First-principles data

At the r²SCAN level, the tetragonal HfCuGe₂(102) surface [P4/nmm] shows a vacuum work function of 4.5 eV.